Calculated properties

Co4NiSi10 [Immm, orthorhombic] was studied in GGA-PBE, where its volume equals 13 Å³ per atom.

ZrCrN2 [P-6m2] was studied in MACE-MPA-0 (machine-learned potential), where its elastic constant C44 equals 41.62 GPa, its Poisson's ratio (Hill average) equals 0.315, its longitudinal speed of sound in a polycrystal equals 6.833 km/s, its transverse speed of sound in a polycrystal equals 3.554 km/s and its elastic Debye temperature equals 540.9 K.

Within r²SCAN, Ba2SrTi3O9 [Cmmm] (+1.6% uniaxial strain along [100]) is found to have a lattice constant a of 5.708 Å, a lattice constant b of 16.79 Å, a lattice constant c of 3.951 Å, a density of 5.698 g/cm³, a mean distance to the nearest neighbour of 2.145 Å and a shortest distance from O to its first shell of neighbours of 1.975 Å.

Within PBE+D3(BJ), W2Mo2S7Se [Cm, monoclinic] (+2.4% biaxial strain in the (100) plane, other dimensions held) is found to have a mean electron mass of 0.68 electron masses.

FeCo3Ni8O16 [R3m, rhombohedral] was studied in PBE+U, where its volume equals 10 Å³ per atom.

Within PET-MAD-S 1.6 (machine-learned potential), Zr2SeS [Imm2] (remark: without LO-TO splitting) is found to have a top optical phonon of 296 cm⁻¹.

AuInO2 [R-3m] (-1% uniaxial strain along [11-20]) was studied in r²SCAN, where its mean transverse strain equals 0.266 %.

α-NaS (+0.8% biaxial strain in the (0001) plane) was studied in PET-OMAD-S+D3(BJ) (machine-learned potential), where its energy relative to the unstrained cell equals 0.629 meV/atom and its mean in-plane stress, positive in tension equals 0.589 GPa.

Within r²SCAN+D3(BJ)-ATM, RuTiV2O8 [Imm2, orthorhombic] is found to have a volume of 10 Å³ per atom.

HfZnO3 [R32, rhombohedral] (+1.5% uniaxial strain along [0001]) was studied in SevenNet-l3i5 (machine-learned potential), where its energy relative to the unstrained cell equals 1.295 meV/atom and its uniaxial stress, positive in tension equals 2.307 GPa.

HfTiZr2S8 [C222, orthorhombic] (-1.5% biaxial strain in the (100) plane) was studied in GGA-PBE, where its lattice constant a equals 7.181 Å, its lattice constant b equals 10.94 Å, its lattice constant c equals 6.987 Å, its density equals 4.025 g/cm³, its mean distance to the nearest neighbour equals 2.472 Å and its shortest distance from Hf to its first shell of neighbours equals 2.509 Å.

WMo [Cmmm, orthorhombic] was studied in r²SCAN, where its density of states within about 0.2 eV of the Fermi level equals 0.473 states/eV per atom and its energy relative to the CsCl type structure equals 0.65 meV/atom.